Task: estimate the PBEsol+DMFT result for an indium-for-iron substitution in FeRh₂S₄ [#141] (1 in 4).
Answer: largest long-lived d-shell local moment in the paramagnetic state 2.597 μ_B and largest equal-time local magnetic moment of any d shell 2.801 μ_B

Task: estimate the HSE12 result for Pb₃SnSe₄ [#65].
Answer: computed largest gap near E_F 0.361 eV and computed electronic gap between occupied and empty levels 0.361 eV

Q: What does r²SCAN give for MgHgZn₂SeS₃ [#8]?
A: The m_h* (harmonic average over directions) is 0.543 m_0, the shear modulus (VRH average) is 22.88 GPa, the Hill-averaged Young's modulus is 61.29 GPa, the mixing enthalpy with respect to Cm MgHgZn₂Se₄ and Cm MgHgZn₂S₄ is -7.365 meV/atom, the Poisson's ratio (Voigt–Reuss–Hill average) is 0.339 and the longitudinal wave velocity of the polycrystalline aggregate is 4.399 km/s.

Task: estimate the rVV10 result for W substituting for Sn (6-fold site) in Sn3O4 [P21/c] (1 in 12).
Answer: unit-cell parameter a 8.331 angstrom, length of lattice vector b 4.916 angstrom, length of lattice vector c 5.851 angstrom, average of the 6 shortest interatomic distances from the doping site 2.005 angstrom and ΔV/V (per-atom volumes) -1.133 %

Task: estimate the r2SCAN+SOC result for a tantalum-for-niobium substitution (14-fold site) in Ti₂Nb₅Mo [#139] (1 in 20).
Answer: electronic DOS in a window of about ±0.4 eV centered on the Fermi energy 1.386 states/eV per atom

Q: What does LDA give for the antifluorite dimagnesium silicide (111) surface (3.7 Å film)?
A: The VBM depth below vacuum is 3.8 eV.

Task: estimate the r2SCAN+D3(BJ)-ATM result for the Ti₄RhPd (101) surface [#123] (11.6 Å film).
Answer: electron work function 3.3 eV

Task: estimate the r²SCAN result for a cadmium-for-zinc substitution in ZnTiF₆ (zinc fluorotitanate) [#148] (1 in 4) (remark: doubtful).
Answer: unit-cell parameter a 5.170 angstrom